Calculated properties

When HgPbSSe [P4/mmm] is calculated with r2SCAN, the energy of formation is -0.37 eV per atom. When C$_{4}$Nb$_{2}$TaTi [P2/m] is calculated with r2SCAN, the volume is 11.0 Å³ per atom. When GeSb$_{2}$Se$_{2}$Te$_{2}$ [Imm2] (at 2 GPa) is calculated with r2SCAN, the volume is 28.6 Å³ per atom. When CdZnSeS [Pmm2] (-3% biaxial strain in the (001) plane) is calculated with Stillinger-Weber (force field), the energy relative to the unstrained cell is 14.68 meV/atom and the mean in-plane stress, positive in tension is -3.329 GPa. We ran r2SCAN on ordered W$_{0.5}$Mo$_{0.5}$ [Cmmm] (-1% biaxial strain in the (100) plane) and found that its calculated band gap is 0.00 eV. We ran r2SCAN on Cr$_{4}$Cs$_{2}$O$_{9}$ [P4$_{2}$/m] and found that its largest spin moment on one atom is 2.020 μB. When Cr$_{3}$O$_{12}$W [Pm] is calculated with rVV10, the volume is 12.2 Å³ per atom. When ordered Sn$_{0.25}$Ge$_{0.75}$ [P3m1] (+4.5% shear strain between [1-100] and [0001]) is calculated with PBE, the mean distance to the nearest neighbour is 2.546 Å, the shortest distance from Sn to its first shell of neighbours is 2.620 Å and the longest distance from Sn to its first shell of neighbours is 2.695 Å. When Ge$_{3}$S$_{2}$Te [P$\bar{3}$m1] is calculated with PBE, the energy of formation is -0.14 eV per atom. When SrCaZr2O6 [P4/mmm] is calculated with PBE, the energy of formation is -3.21 eV per atom. When Hf$_{3}$O$_{8}$Sn [Pmmm] is calculated with r2SCAN (remark: doubtful: it includes the strain energy of another functional's geometry), the energy of formation is -3.28 eV per atom. We ran SevenNet-0 (machine-learned potential) on ilmenite-type LiNbO$_{3}$ and found that its energy relative to the C2/m structure is -30.93 meV/atom. When ordered AlAs$_{0.5}$P$_{0.5}$ [P$\bar{4}$m2] (on the lattice of Ga2AsP) is calculated with PBE (remark: without LO-TO splitting), the top optical phonon is 400 cm⁻¹. When α-Al2O3 [R-3c] (-1.2% biaxial strain in the (0001) plane) is calculated with PBE, the strain normal to the (0001) plane is 0.576 %. We ran r2SCAN on AgAs$_{2}$Sn$_{2}$ [R$\bar{3}$m] and found that its energy of formation is 0.02 eV per atom. We ran PBE on AlCu$_{2}$InO$_{4}$ [P$\bar{3}$m1] (+3.6% uniaxial strain along [1-100]) and found that its lattice constant a is 3.185 Å, its lattice constant c is 11.58 Å, its density is 5.569 g/cm³, its mean distance to the nearest neighbour is 1.913 Å, its shortest distance from O to its first shell of neighbours is 1.857 Å and its longest distance from O to its first shell of neighbours is 2.097 Å.